{"formula": "Si0.5Ge0.5(100)-(2×1), with one H on each dimer atom, after replacing 4.9 H per nm² by Br", "case": "1.23 nm² cell", "xc": "r²SCAN+rVV10", "remark": "one random arrangement of the alloy", "number of broken back bonds in the cell": 0.0}
{"formula": "tetragonal (P42/nmc) Hf0.5Zr0.5O2 with Ge on 6.25% of the cation sites", "case": "clamped to the polar phase's (111) plane at -3% biaxial strain, in its own lowest orientation, one quasi-random Hf15Zr15Ge2O64 cell", "xc": "HSE06 on r²SCAN+rVV10 geometries", "remark": "not checked against measurements; the tetragonal cell is distorted, and is tetragonal only on average", "calculated band gap (counting any defect levels) [eV]": 5.84}
{"formula": "P at the Σ3 [1-10] symmetric tilt grain boundary with (111) boundary plane in bcc W", "case": "interstitial site, solute coverage 5.75 atoms/nm²", "xc": "PBEsol + SOC + Landauer transport", "remark": "the same calculation in r2SCAN missed its lab check on pure metals' clean boundaries; the solute changed the boundary's structure; the functionals differ widely on the added resistance; may not be converged", "specific resistance added to the clean boundary's [fΩ m²]": 0.43, "specific resistance [fΩ m²]": 1.87, "mean electron reflection probability [%]": 59.8, "Landauer conductance per area [×10¹⁵ S/m²]": 0.3191}
{"formula": "freestanding (-101)-oriented monoclinic ZrO2 (P21/c) thin film with a thickness of 7 cation layers", "case": "pristine surface", "xc": "one-shot HSE06 on r²SCAN+rVV10 orbitals and geometries", "remark": "not checked against measurements; the k-mesh can miss a band edge", "ionisation energy (mean of both faces) [eV]": 7.49, "electron affinity (mean of both faces) [eV]": 1.90, "calculated band gap (counting any surface states) [eV]": 5.59}
{"formula": "solid Co(cod)(C5H5)", "case": "molecular crystal, space group P21/c, 4 formula units per primitive cell", "xc": "PBE0-D4//rev-vdW-DF2", "remark": "the same calculation in rev-vdW-DF2 missed its lab check on differences between like compounds; melting and decomposition are ignored; this method overstates metal-organics' vapor pressures, on average over tenfold; a very soft mode may overstate the entropy and pressure", "log10 of the vapor pressure in Pa (25 °C)": 1.2, "log10 of the vapor pressure in Pa (50 °C)": 2.4, "log10 of the vapor pressure in Pa (100 °C)": 4.2, "log10 of the vapor pressure in Pa (150 °C)": 5.5, "sublimation temperature at a vapor pressure of 1 Torr [K]": 318}
{"formula": "gaseous SiCl2I", "case": "name: dichloroiodosilyl radical", "xc": "ωB97M-V//ωB97X-D3(BJ)", "remark": "not checked against measurements", "vertical ionization energy [eV]": 8.58, "vertical electron affinity [eV]": 2.14, "adiabatic electron affinity [eV]": 3.17, "anion vertical detachment energy [eV]": 3.77}
{"formula": "F-terminated Ge(100)-(2×1) (one F per dimer atom)", "case": "etch step (*Ge)2GeF2 + HF(g) → (*Ge)GeF3 + *GeH (HF breaking the Ge-Ge back bond; once the site has reacted with 1 F2), 1.28 nm² supercell", "xc": "r²SCAN+rVV10", "change in the cell's outward dipole (at the transition state, from the surface before the step) [e Å]": 0.21, "Hirshfeld charge of the reacting F atom (at the transition state) [e]": -0.09, "Hirshfeld charge of the reacting H atom (at the transition state) [e]": 0.18, "change in the cell's outward dipole (with the products adsorbed, from the surface before the step) [e Å]": -0.04}
{"formula": "bixbyite In2O3", "sg": "Ia-3", "case": "interstitial Fe atom, +2 charge state with 4 unpaired e⁻, excluding scattering by free carriers", "xc": "PBEsol (partly with r²SCAN force constants) + T-matrix and Boltzmann transport", "remark": "the same calculation in r2SCAN missed its lab check on dopants that give free carriers; the defect's scattering is probably a little low; leaves out scattering by the defect's spin or reorientation; may not be converged in the phonon mesh; rough, as an atom is too loosely held to be harmonic", "threshold defect concentration (lowering the lattice thermal conductivity at 300 K by 10%) [cm⁻³]": 8.6e+18, "threshold defect concentration (lowering the lattice thermal conductivity at 300 K by 50%) [cm⁻³]": 1.7e+20}
{"formula": "face-centered cubic random alloy of composition Au0.5Pd0.5", "xc": "DFT (r2SCAN)", "mean Bader charge of Au [e]": -0.05, "mean Bader charge of Pd [e]": 0.05}
{"formula": "amorphous In-Ga-Zn oxide (In:Ga:Zn = 2:3:1)", "case": "In atom (bonded to 5 O; to 4 O without the defect; 2.53 Å from the defect) at interstitial H (charge -1; as a hydroxyl; nearest metals Zn at 2.4 Å, In at 2.5 Å, In at 2.5 Å, In at 2.6 Å and In at 2.9 Å)", "xc": "LAK on r²SCAN geometries", "remark": "such values missed their lab check, which had only other elements; a learned potential made the glass; metals trap two of the electrons, and in HSE06 such forms are almost never as stable as charge +1; includes a lasting rearrangement of the glass", "quadrupole coupling C_Q of ¹¹⁵In [MHz]": 249}
{"formula": "NiF2(110)", "case": "reaction Ni* + 2 F* + 2 CH4(g) → Ni vacancy + Ni(CH3)2(g) + 2 HF(g) at a top Ni atom (originally bonded to 5 F), 1.20 nm² cell", "xc": "RPBE//r²SCAN+rVV10", "remark": "r2SCAN+rVV10 missed its lab check on which materials etch; another spin state is close in energy", "overall reaction energy per atom removed [eV]": 4.70}
{"formula": "SiO2 on a 4H-SiC(1-100) substrate", "case": "Si atom (bonded to 1 O at 1.66 Å and 3 C at 1.78 to 1.94 Å; 1.8 Å from the defect's centre; 0.1 Å into the 4H-SiC from the interface) at a C dangling bond (backed by three Si) (charge -1; 0.2 Å into the 4H-SiC from the interface) in a stack", "xc": "hybrid DFT (HSE06)", "remark": "one small model of the interface", "intrinsic-atomic-orbital (IAO) charge of Si (ground state) [e]": 1.27}